DFT results

compound; system; functional; remark; indium-115 quadrupolar coupling C_Q [MHz]
amorphous InGaZnO4 (cooled at 3 K/ps); "In atom (bonded to 6 O; 3.92 Å from the defect) (the lower in coupling of 2 such) at an O vacancy holding one H (charge +1; as H on metal; the missing O was bonded to 2 In and 1 Ga; nearest metals Ga at 1.8 Å, In at 2.0 Å, In at 2.4 Å, Zn at 3.2 Å and Zn at 3.3 Å)"; LAK on r2SCAN geometries; "such values missed their lab check, which had only other elements; a learned potential made the glass"; -208